| Crystal | Symmetry | Case | Theory | Calculated band gap Eg [eV] |
|---|---|---|---|---|
| trigonal LaScWO6 | P312 | - | evGW@r2SCAN | 5.9 |
| hexagonal Li2Ba2AsBi | P-6m2 | - | BEEF-vdW | 0.7 |
| AlO | P41212 | - | HSE06 | 4.1 |
| rhombohedral Cd2Zn2S3Te | R3m | - | HSE06 | 0.5 |
| tetragonal Ni5Ir | P4/mmm | - | PBEsol+DMFT | 0.0 |
| CH8AsN3O4 | P21/c | at 8 GPa | DSH | 7.8 |
| trigonal HfZrSiO6 | P3m1 | - | PBEsol | 2.4 |
| BeSe2 | Pnnm | at 6 GPa | PBE0 | 1.6 |
| triclinic C3H20Cl2N2O5Pt | P-1 | - | r2SCAN+rVV10 | 2.3 |
| 2H-copper aluminum oxide | - | +0.8% strain applied along the [11-20] axis | HSE06 | 3.5 |
| orthorhombic Mo2NiPt | Pmm2 | 4 GPa | TM | 0.0 |
| Ga2F3 | C2/m | at 16 GPa | HSE06 | 2.4 |
| NaSrPbNbO6 | F-43m | - | LDA | 2.0 |
| monoclinic GaAlN2 | Cm | +1.5% equibiaxial strain in (100), other strain components zero | HSE06@PBE | 4.0 |
| tetragonal Mg4Ir4Ga2SiGe | I4mm | - | HISS+SOC | 0.0 |
| Zn3Hg5Se4Te4 | Cm | P1 order with 50% unlike pairs | HSE06 | 0.2 |
| ScBiS3 | P-1 | P-1 order with 58% unlike pairs | SOGGA11-X | 3.7 |
| tetragonal Hf2MoIn | P4/mmm | - | revTPSS | 0.0 |
| rhombohedral Zn8SeTe7 | R3m | - | HSE06 | 1.7 |
| Na2PtC6N6 | P-31m | - | LDA | 5.7 |
| tetragonal ScMnPt2 | P4/mmm | -3.6% equibiaxial strain in (001), other strain components zero | TM | 0.0 |
| orthorhombic Ba3Ti2O7 | Imm2 | -2% (010) biaxial strain | HSE06 | 3.4 |
| orthorhombic V2CoGa | Immm | - | r2SCAN | 0.0 |
| rhombohedral CaIn2SrCl6 | R3 | - | r2SCAN0 | 5.6 |